low-density amorphous InGaZnO4 (5.53 g/cm³), O atom (bonded to 3 In and 1 Zn; to 3 In without the defect; 3.01 Å from the defect) at interstitial H (charge -1; as H on metal; nearest metals Zn at 1.7 Å, In at 1.9 Å, Ga at 3.1 Å, Ga at 3.4 Å and Zn at 3.4 Å); LAK on r2SCAN geometries (remark: such values missed their lab check; a learned potential made the glass; usually not the lowest form at this charge; the sign means little, as η is near 1); ¹⁷O quadrupole coupling constant (C_Q) 1.03 MHz
Si–Ge bond cleavage in SiH(GeH3)(OH)-GeH3 (a cluster model of SiGe) by HF2⁻ in aqueous solution, 3 further explicit waters, etchant at 1 mol/L, an alternative to the lowest path found, associative path; r2SCAN-D4/SMD//B3LYP-D4 (remark: this method missed its lab check; ωB97M-V's barriers for Ge and SiGe are far above those from measured etch rates); Gibbs energy of activation at 25 °C taken as the largest increase from the reactants or any preceding minimum 54.2 kJ mol⁻¹
amorphous Al2O3 surface bearing 7.2 OH groups per nm², reaction O-H* + Ru(tmm)(CO)3 → O-Ru(CO)3(tmm·H)* (Ru(tmm)(CO)3 = tricarbonyl(trimethylenemethane)ruthenium) at a full inhibitor layer of acetylacetone (enol) (bound by Hacac + OH* → C5H7O2* + H2O; 3.6 per nm²), 1.11 nm² cell; r2SCAN+rVV10 (remark: a surface atom is drawn up, over an unknown barrier; an unconfirmed saddle; one patch of a glass that a learned potential made; the slab has a lower form); net Bader charge of the reacting O atom at the TS -1.37 e; net Bader charge of the reacting H atom at the TS 0.44 e; net Bader charge of the reacting Ru atom at the TS 1.06 e; net Bader charge of the reacting C atom at the TS -0.15 e
clean RuAl(110), reacted AlHMe2 (split into C2H6Al (on Ru) and H (on Ru)), coverage 1.00 per nm²; r2SCAN on r2SCAN+rVV10 geometries (remark: other products may be lower); work function with the adsorbate present 4.44 eV